Simulation summary

When beta-zirconium monosilicide is calculated with WC, the computed band gap is 0.00 eV. Measurements on ZrSi (B27, Pnma) find a band gap of 0 eV (metallic, no gap).